crystal & system & functional & remark & result \\
\hline
dried amorphous SiO$_2$ surface exposing strained Si sites (free OH density 1.4 nm⁻²) & reaction Hf(MeCp)2Me(OMe) → Hf(MeCp)2(OMe)* + Me* (opening one of the surface's Si-O bonds; Hf(MeCp)2Me(OMe) = methoxo(methyl)bis(methylcyclopentadienyl)hafnium), in-plane cell area 1.45 nm² & rev-vdW-DF2//r2SCAN+rVV10 & not checked against measurements; one patch of a glass that a learned potential made; the slab has a lower form & reaction energy from the separated reactants to the adsorbed products, with the surface annealed -3.22 eV \\
amorphous WO3 with 4.1 OH per nm² (a model of tungsten's native oxide), carrying the product of O-H* + RuCpEt(CO)2 → O-Ru(C5H5)(CO)2* + C2H6 & reaction Ru(C5H5)(CO)2* + H2 → RuH(CO)2* + CpH, in-plane cell area 1.46 nm² & HSE06-D3(BJ)//r2SCAN+rVV10 & not checked against measurements; one patch of a glass that a learned potential made; the precursor's own reaction is doubtful & reaction energy from the separated reactants to the separated products 0.98 eV \\
a-Al$_2$O$_3$ slab with 7.2 surface OH per nm² & reaction Si3H8 → SiH(SiH3)2* + H* (with one of the surface's OH pulled off it and onto the Si in the product's settled form, so that the unit has no bond to the surface), in-plane cell area 1.11 nm² & rev-vdW-DF2//r2SCAN+rVV10 & not checked against measurements; a product has no bond to the surface, and might desorb; one patch of a glass that a learned potential made; the slab has a lower form & reaction energy from the separated reactants to the adsorbed products, with the surface annealed -0.18 eV \\
adsorbate-free (010) face of NiSi (Miller indices referred to the Pnma cell with b shortest) & reaction Hf(NMe2)4 → Hf(NMe2)3* + NMe2* (Hf(NMe2)4 = tetrakis(dimethylamido)hafnium) at a full inhibitor layer of aniline (bound by aniline → C6H6N* + H*; 2.7 per nm²), in-plane cell area 1.13 nm² & rev-vdW-DF2//r2SCAN+rVV10 & not checked against measurements; the slab has a lower form & reaction energy from the separated reactants to the adsorbed products 1.50 eV \\
Mo(110) + (2×1)-O(3-fold hollow) at θ = 1/2 & reaction Hf(NMe2)4 → HfC6H18N3* + C2H6N* (Hf(NMe2)4 = tetrakis(dimethylamido)hafnium) at a full inhibitor layer of (dimethylamino)trimethylsilane (bound by SiMe3(NMe2) → SiC3H9* + C2H6N*; 1.1 per nm²), in-plane cell area 1.82 nm² & r2SCAN+rVV10 & not checked against measurements; the inhibitors move aside, over an unknown barrier & reaction energy from the separated reactants to the adsorbed products -1.62 eV \\
HfO$_2$ (amorphous, bare surface) & reaction RuCp2 → Ru(C5H5)* + C5H5* (RuCp2 = bis(cyclopentadienyl)ruthenium), in-plane cell area 1.19 nm² & r2SCAN+rVV10 & not checked against measurements; one patch of a glass that a learned potential made & reaction energy from the separated reactants to the adsorbed products -0.90 eV \\
bare Pt(111) & reaction C2H3O2* + H2O → AcOH + OH* at a full inhibitor layer of acetic acid (bound by AcOH → C2H3O2* + ½ H2; 7.2 per nm²), 1.67 nm² cell & RPBE//r2SCAN+rVV10 & r2SCAN+rVV10 missed its lab check on layers' densities and losses & reaction energy from the separated reactants to the adsorbed products -0.37 eV; reaction energy from the separated reactants to the separated products -0.20 eV; byproduct desorption energy, E$_{des}$ 0.17 eV \\
W(110) + (2×1)-O(3-fold hollow) at θ = 1/2 & reaction MoCl5 → MoCl4* + Cl* at a full inhibitor layer of (dimethylamino)trimethylsilane (bound by SiMe3(NMe2) → SiC3H9* + C2H6N*; 1.2 per nm²), in-plane cell area 1.70 nm² & rev-vdW-DF2//r2SCAN+rVV10 & not checked against measurements; its electronic state is in doubt & reaction energy from the separated reactants to the adsorbed products -2.20 eV \\
Cu(111) (clean surface) & reaction [C5H7O2]* + Ru(chd)(CO)3 → [C5H7O2]Ru(chd)(CO)2* + CO (Ru(chd)(CO)3 = tricarbonyl(1,3-cyclohexadiene)ruthenium) at a full inhibitor layer of acetylacetone (enol) (bound by Hacac → C5H7O2* + ½ H2; 2.7 per nm²), less one molecule per cell,, in-plane cell area 1.48 nm² & rev-vdW-DF2//r2SCAN+rVV10 & not checked against measurements & reaction energy from the separated reactants to the adsorbed products 0.18 eV; reaction energy from the separated reactants to the separated products 0.85 eV \\
Ge(100)-2×1:H, with a single H on every dimer atom & reaction Ge-H* + MoF6 → Ge-MoF5* + HF, in-plane cell area 1.28 nm² & optB88-vdW//r2SCAN+rVV10 & not checked against measurements & reaction energy from the separated reactants to the separated products -0.05 eV \\
2×1 reconstruction of the Si$_{0.5}$Ge$_{0.5}$ (100) surface terminated with one hydrogen per dimerized atom & reaction Si-H* + Hf(NEtMe)4 → Si-NEtMe* + HfH(NEtMe)3 (Hf(NEtMe)4 = tetrakis(ethylmethylamido)hafnium), in-plane cell area 1.22 nm² & r2SCAN+rVV10 & not checked against measurements; one random arrangement of the alloy & reaction energy from the separated reactants to the adsorbed products -0.46 eV; reaction energy from the separated reactants to the separated products 0.34 eV; byproduct desorption energy, E$_{des}$ 0.80 eV \\
a-MoO$_3$ surface (4.1 OH nm⁻²) representing the native oxide of molybdenum & reaction O-H* + Ru(EtCp)2 → O-Ru(EtCp)* + EtCpH (Ru(EtCp)2 = bis(ethylcyclopentadienyl)ruthenium) at a full inhibitor layer of (dimethylamino)trimethylsilane (bound by SiMe3(NMe2) + H* → SiC3H9* + C2H7N; 2.7 per nm²), less one molecule per cell,, in-plane cell area 1.46 nm² & optB88-vdW//r2SCAN+rVV10 & not checked against measurements; one patch of a glass that a learned potential made & reaction energy from the separated reactants to the adsorbed products -0.56 eV; reaction energy from the separated reactants to the separated products 1.05 eV \\
a-Ta$_2$O$_5$ slab with 4.7 surface OH per nm² & reaction O-H* + Mo(MeCp)(CO)2(NO) → O-Mo(CO)2(NO)* + MeCpH (Mo(MeCp)(CO)2(NO) = dicarbonyl(methylcyclopentadienyl)(nitrosyl)molybdenum), in-plane cell area 1.27 nm² & r2SCAN+rVV10 & not checked against measurements; one patch of a glass that a learned potential made; the slab has a lower form & reaction energy from the separated reactants to the separated products -0.39 eV; ΔE$_{rxn}$ (separated reactants → separated products, surface annealed) -0.67 eV \\
bare (100) face of TiN & reaction 2 CH3SO3* → C2H6SO3* + SO3* at a full inhibitor layer of methanesulfonic acid (bound by MeSO3H → CH3SO3* + ½ H2; 5.6 per nm²), in-plane cell area 1.78 nm² & r2SCAN+rVV10 & this method missed its lab check on layers' densities and losses; other bonds change too; the products may lie far above their lowest places & reaction energy before product desorption 2.35 eV \\
Cu2O(100) with 5.6 bridging OH per nm² (a model of copper's native oxide), carrying the product of O-H* + CoCp2 → O-Co(C5H5)* + CpH & reaction Co(C5H5)* + H2 → CoH(C5H5)* + H* (with that H on an atom that held the fragment), 1.43 nm² cell & optB88-vdW//r2SCAN+rVV10 & not checked against measurements; the precursor's own reaction is doubtful & reaction energy from the separated reactants to the adsorbed products, with the surface annealed -0.75 eV \\
disordered RuO$_2$/Ru(0001) with 3.8 OH nm⁻², a stand-in for ruthenium's native oxide & reaction O-H* + RuCp2 → O-Ru(C5H5)* + CpH (RuCp2 = bis(cyclopentadienyl)ruthenium), in-plane cell area 1.57 nm² & r2SCAN+rVV10 & not checked against measurements; one patch of a glass that a learned potential made & reaction energy from the separated reactants to the adsorbed products -0.55 eV; reaction energy from the separated reactants to the separated products 0.92 eV; ΔE$_{rxn}$ (separated reactants → separated products, surface annealed) 0.48 eV; byproduct desorption energy, E$_{des}$ 1.47 eV \\